Computed values

gaseous Cr(C2H4)(CO)5 by ωB97M-V//PBE0-D3(BJ) -> ground-state spin multiplicity (2S+1) 1
gaseous CaI⁻, anion of: calcium monoiodide by ωB97M-V//ωB97X-D3(BJ) -> multiplicity of the electronic ground state 1
gaseous Mo(NtBu)Br⁻, anion of: bromo(tert-butylimido)molybdenum by ωB97M-V//ωB97X-D3(BJ) -> multiplicity of the electronic ground state 3
gaseous SbOF2⁺, cation of: difluorooxoantimony by ωB97M-V//ωB97X-D3(BJ) (remark: a ground state's spin is unsure) -> multiplicity of the electronic ground state 3